Computed values

* La4In5Se13 [Pbam]: r2SCAN+D4 E_f -1.43 eV/atom
* SnGe11Si2 [R3m]: PBEsol E_f 0.03 eV/atom
* Cs2RbMg12As9 [Cmmm]: r²SCAN (remark: doubtful: it includes the strain energy of another functional's geometry) E_f -0.82 eV/atom
* dicobalt nitride [P42/mnm]: PET-OMat-S (machine-learned potential) E_f 0.03 eV/atom
* Ga3Al5PAs7 [Pm]: PBEsol E_f -0.40 eV/atom
* BaCa3Rh6Cu2 [R3m]: r2SCAN+rVV10 E_f -0.30 eV/atom
* Rh3Tl4 [R-3m]: PET-OMat-S (machine-learned potential) E_f 0.11 eV/atom
* LiCuBi2O2S2 [P-4m2]: r2SCAN+D3(BJ) E_f -1.09 eV/atom
* VMo2Mn6Si3 [C2/m]: HSE06 E_f 0.48 eV/atom
* Hg3ZnSTe3 [R3m]: PET-OMat-S (machine-learned potential) E_f -0.20 eV/atom
* TaMo6 [Fmmm]: HSE06 E_f -0.03 eV/atom
* Sn3S2Se [C2/c]: WC E_f -0.46 eV/atom